DFT results

PET-OMat-S (machine-learned potential) gives Mn(Fe) in cubic FeV3 (space group No. 223) (1 in every 8 substituted) a substitutional energy of 0.12 eV.

r2SCAN0 gives orthorhombic In2CuAuTe4 (space group No. 42) a calculated VBM–CBM gap of 1.25 eV.

HISS gives the (010) surface plane of monoclinic HgTi2Br4 (space group No. 12) (slab thickness = 6.9 Å) (remark: doubtful: it includes the strain energy of another functional's geometry) a surface energy σ of 0.07 J m⁻².

SevenNet-0 (machine-learned potential) predicts that V(Co)^0 (site 1 of 4) in trigonal Co8W2NbTa (space group No. 156) (36-site supercell, all Δμ = 0 relative to the elemental phases) has a defect formation enthalpy ΔH_f of 1.43 eV.